Relaxed structures from a DFT study of Gd on Sn's site in Zn2SnO4 (P4122)

They can include metastable forms and reference structures, such as a clean host or a free molecule. Learned potentials proposed many of the starting structures, and made any amorphous part.

A periodic cell (GdO64Sn15Zn32, net moment 1 μB), relaxed in HSE06 with forces of up to 0.13 eV/Å left:
112
Lattice="6.133 6.133 -8.6148 6.133 -6.133 -8.6148 -6.133 6.133 -8.6148" pbc="T T T"
Zn 4.766 6.138 -23.711
O 6.029 4.541 -23.593
O 4.525 3.204 -21.629
O 4.56 6.072 -21.597
Zn 6.121 4.754 -21.518
O 7.712 3.199 -21.445
O 2.938 4.551 -19.48
Sn 7.552 3.061 -19.387
O 6.205 4.566 -19.443
O 6.176 1.572 -19.345
O 9.039 1.583 -19.289
O 2.943 7.741 -19.286
Zn 4.598 4.568 -18.288
O 1.438 2.968 -17.369
O 7.718 0.07 -17.283
Gd 3.097 1.321 -17.258
O 7.714 2.933 -17.327
O 1.571 6.201 -17.295
O 1.59 9.029 -17.313
O 10.686 0.111 -17.186
Zn 6.138 1.383 -17.21
Sn 9.178 1.452 -17.224
O 4.572 6.2 -17.178
Sn 3.076 7.544 -17.231
O 4.649 2.979 -17.118
Zn 1.544 4.562 -16.178
Zn 1.519 10.505 -16.023
O -0.04 1.566 -15.156
O 9.35 1.589 -15.165
O 3.191 7.716 -15.173
O 6.092 1.587 -15.102
Sn -1.428 3.06 -15.074
Sn 4.695 3.065 -15.079
Zn -1.377 6.126 -15.089
Zn 4.753 6.125 -15.079
O -0.079 7.717 -15.129
Sn -1.472 9.193 -15.067
O 3.186 -1.6 -14.973
O 9.327 -1.575 -14.987
Zn 4.791 0.014 -15.049
O 3.26 1.581 -15.024
O -0.07 4.556 -15.023
O 3.2 4.551 -14.984
O 6.068 4.563 -15.023
Zn 1.588 1.557 -13.976
Zn 7.708 1.571 -13.985
Zn 1.548 7.679 -13.993
O 4.524 -2.937 -13.02
O 4.564 -0.083 -12.953
O -1.573 3.194 -13.015
O 4.588 3.237 -12.996
Zn 6.133 4.711 -12.962
O -1.562 6.053 -12.992
O 4.569 6.062 -12.974
O 7.693 -2.892 -12.855
Sn 3.064 -1.441 -12.908
Zn 6.139 -1.376 -12.929
Sn 9.198 -1.424 -12.926
O 1.57 -0.079 -12.863
O 7.718 -0.048 -12.861
Sn -3.044 4.686 -12.932
Zn 0.02 4.746 -12.933
Sn 3.076 4.698 -12.924
O 1.583 6.064 -12.868
O 1.6 3.209 -12.828
O 7.737 3.219 -12.808
Zn 4.594 1.566 -11.862
Zn -1.58 7.686 -11.88
Zn 4.524 7.693 -11.869
Zn -1.539 1.549 -11.839
O 2.92 -1.591 -10.855
O 0.098 4.546 -10.85
O 2.952 4.55 -10.862
O -3.323 7.682 -10.862
O 6.167 -4.531 -10.754
Sn 7.556 -3.024 -10.789
O 6.187 -1.533 -10.846
Zn 1.39 -0.003 -10.764
Zn 7.51 0.031 -10.78
Sn 1.467 3.066 -10.775
O -3.192 4.598 -10.849
O 6.257 4.63 -10.791
Zn 1.371 6.136 -10.766
O 0.09 1.578 -10.719
O 2.947 1.585 -10.68
O 6.217 1.624 -10.72
Sn 7.603 3.103 -10.749
Zn 4.573 -1.535 -9.706
Zn -1.486 4.52 -9.69
Zn 4.593 4.611 -9.681
Zn 6.052 -4.617 -8.688
O 1.585 0.077 -8.665
O 1.591 2.934 -8.713
O 4.565 0.084 -8.569
Zn 0.008 1.385 -8.616
Sn 3.073 1.449 -8.623
Zn 6.134 1.387 -8.622
O -4.845 5.982 -8.57
O 4.521 -3.18 -8.525
O -1.584 2.898 -8.518
O 4.551 2.948 -8.519
O -1.392 6.048 -8.512
Zn 1.553 -1.553 -7.538
Zn 1.536 4.586 -7.538
O 3.196 1.582 -6.563
O -0.081 1.574 -6.516
Sn -1.447 3.063 -6.46
O 3.215 -1.597 -6.373
O -0.066 4.537 -6.38
Zn 1.546 1.593 -5.41
O 1.57 -0.094 -4.363
Zn 1.328 0.104 -2.394

A periodic cell (GdO64Sn15Zn32, net moment 1 μB), relaxed in DD-RSH-CAM with forces of up to 0.11 eV/Å left:
112
Lattice="6.133 6.133 -8.6148 6.133 -6.133 -8.6148 -6.133 6.133 -8.6148" pbc="T T T"
Zn 4.758 6.138 -23.71
O 6.011 4.531 -23.588
O 4.516 3.202 -21.641
O 4.552 6.053 -21.592
Zn 6.12 4.741 -21.517
O 7.721 3.196 -21.433
O 2.933 4.537 -19.491
Sn 7.562 3.061 -19.387
O 6.224 4.561 -19.442
O 6.192 1.578 -19.344
O 9.038 1.591 -19.278
O 2.939 7.753 -19.276
Zn 4.608 4.583 -18.29
O 1.428 2.977 -17.388
O 7.729 0.085 -17.282
Gd 3.118 1.366 -17.274
O 7.725 2.934 -17.337
O 1.576 6.22 -17.294
O 1.595 9.028 -17.324
O 10.682 0.129 -17.188
Zn 6.158 1.394 -17.2
Sn 9.179 1.461 -17.224
O 4.566 6.221 -17.182
Sn 3.075 7.555 -17.233
O 4.746 -0.063 -17.125
O 4.67 2.998 -17.101
Zn 1.533 4.572 -16.178
Zn 1.513 10.464 -15.987
O -0.06 1.577 -15.158
O 9.351 1.597 -15.176
O 3.189 7.726 -15.185
O 6.082 1.59 -15.095
Sn -1.439 3.061 -15.073
Sn 4.699 3.066 -15.065
Zn -1.391 6.127 -15.09
Zn 4.74 6.124 -15.082
O -0.095 7.724 -15.127
Sn -1.483 9.193 -15.068
O 9.325 -1.583 -14.975
Zn 4.787 0.011 -15.044
O 3.266 1.587 -15.03
O 3.203 4.538 -14.975
O -0.089 4.553 -15.025
O 6.053 4.563 -15.018
Zn 1.583 1.55 -13.977
Zn 7.707 1.562 -13.983
Zn 1.542 7.667 -13.989
O 4.516 -2.942 -13.029
O 4.561 -0.103 -12.952
O -1.584 3.195 -13.026
O 4.577 3.236 -13.003
Zn 6.132 4.702 -12.96
O -1.568 6.034 -12.994
O 4.558 6.044 -12.977
O 7.695 -2.892 -12.851
Sn 3.067 -1.452 -12.909
Zn 6.138 -1.39 -12.932
Sn 9.197 -1.438 -12.927
O 1.576 -0.098 -12.866
O 7.723 -0.067 -12.862
Sn -3.047 4.678 -12.932
Zn 0.018 4.732 -12.931
Sn 3.074 4.685 -12.923
O 1.586 6.044 -12.869
O 1.607 3.205 -12.819
O 7.744 3.218 -12.801
Zn 4.599 1.559 -11.862
Zn -1.574 7.68 -11.89
Zn 4.522 7.684 -11.873
Zn -1.537 1.545 -11.841
O 2.92 -1.599 -10.867
O 6.201 -1.54 -10.851
O 2.95 4.542 -10.872
O -3.197 4.594 -10.861
O -3.331 7.687 -10.872
O 6.174 -4.529 -10.759
Sn 7.554 -3.028 -10.8
Zn 1.402 -0.001 -10.767
Zn 7.523 0.028 -10.782
Sn 1.476 3.066 -10.777
Sn 7.604 3.108 -10.753
O 0.113 4.54 -10.847
O 6.271 4.623 -10.794
Zn 1.384 6.134 -10.766
O 0.104 1.583 -10.723
O 2.946 1.593 -10.671
O 6.234 1.625 -10.723
Zn 4.578 -1.525 -9.708
Zn -1.481 4.531 -9.688
Zn 4.602 4.619 -9.686
Zn 6.03 -4.585 -8.698
O 1.589 0.093 -8.667
O 1.595 2.934 -8.725
O 4.559 0.102 -8.571
Zn 0.007 1.398 -8.619
Zn 6.133 1.399 -8.623
Sn 3.072 1.46 -8.626
O 4.505 -3.173 -8.515
O -1.593 2.903 -8.507
O 4.542 2.949 -8.508
O -4.829 5.984 -8.514
Zn 1.545 -1.545 -7.536
Zn 1.532 4.591 -7.539
O 3.196 1.591 -6.577
O -0.099 1.577 -6.52
Sn -1.453 3.061 -6.457
O 3.215 -1.606 -6.364
O -0.081 4.529 -6.381
O -2.945 4.516 -6.344
Zn 1.54 1.586 -5.42
O 1.575 -0.112 -4.384
Zn 1.323 0.107 -2.431
